First-principles data

Crystal & Symmetry & System & Theory & Remark & Result \\
\hline
Hf$_{6}$C$_{5}$N & C2/m & Nb in dilute solid solution & r2SCAN meta-GGA & - & enthalpy of solution of Nb substituting for Hf -1.20 eV; heat of solution of niobium on the hafnium sublattice at the solubility limit 0.13 eV; ΔV per Nb-for-Hf substitution -2.7 Å³ \\
γ′-AlNi$_{3}$ & - & (110) surface plane & r2SCAN meta-GGA & - & E$_{surf}$ 2.5 J/m² \\
RuCd$_{8}$Hg$_{3}$Se$_{12}$ & P1 & no spin & r²SCAN+rVV10 & - & heat of formation -0.5 eV/atom \\
MoSeS & P$\bar{3}$m1 & - & HSE06+D3 & - & net magnetic moment μ 0.0 μB/atom \\
InZn$_{16}$Y$_{2}$ & R3m & (0001) surface plane & r2SCAN meta-GGA & on the YZn3 side of (0001), next to Y and Zn & r2SCAN final-state (FS) energy of CH$_{4}$ split into neighbouring adsorbates 0.04 eV \\
CePd₂Ge₂ (105) surface & No. 139 & - & r2SCAN meta-GGA & - & E$_{surf}$ 1.2 J/m² \\
orthorhombic SnSe & Pnma & - & DD-r²SCANH with spin-orbit coupling & - & E$_{g}$^dir − E$_{g}$ (DD-r2SCANH) 0.29 eV \\
Co$_{6}$Fe & C2/m & - & revTPSS & - & net magnetic moment μ 1.9 μB/atom \\